CsVOBrCl3 (space group P1) was studied in DFT-r2SCAN, where its average volume per atom equals 29.1 Å^3/atom.
Within DFT-r2SCAN, RbY2TlSe4 (space group P-6m2) is found to have a lowest ω_opt(Γ) (< 0 if imaginary) of 36.43 cm^-1, an average electronic part of the relative permittivity of 5.850, a n_avg (long-wavelength limit, mean over directions) of 2.419 and a double refraction (n_e − n_o) of -0.135.
Within HSE03, Ga2S2Te (space group I41md) (+1.5% uniaxial strain along [100]) is found to have a calculated direct band gap of 2.913 eV.
Within DFT-r2SCAN, Ga5P4Sb (space group Cm) is found to have a lowest ω_opt(Γ) (< 0 if imaginary) of 63.11 cm^-1.
Cu2NiSiSe4 (space group Fmm2) was studied in OFR2 (remark: doubtful: it includes the strain energy of another functional's geometry), where its heat of formation equals -0.28 eV per atom.
Within r2SCAN+D3(BJ), InAlS3 (space group R3m) (remark: doubtful: two programs disagree under rev-vdW-DF2) is found to have a directionally averaged hole effective mass (harmonic mean) of 0.839 m_0.
Na2ScGaS4 (space group I-4) was studied in HISS, where its calculated band gap equals 4.38 eV.
L12 VPd3 was studied in DFT-r2SCAN, where its spin polarisation near the Fermi level equals 59.60 % and its max. atomic spin moment m_s equals 1.676 μ_B.
Within DFT-r2SCAN, In2Ga4As3Sb3 (space group P3m1) is found to have a lattice parameter a of 4.281 Å, a cell length c of 20.96 Å, a crystallographic density D_x of 5.483 g/cm³ and a ⟨d_NN⟩ of 2.545 Å.
Within MGGAC, Hg2Ga2S3Te (space group P3m1) (under 1 GPa pressure) is found to have a calculated band gap of 0.00 eV.
FePd2Pt (space group P4/mmm) was studied in DFT-PBEsol, where its magnetic moment equals 1.07 Bohr magnetons per atom.
Within DFT-PBEsol, YScBi2O8 (space group P2) is found to have a heat of formation of -2.03 eV per atom.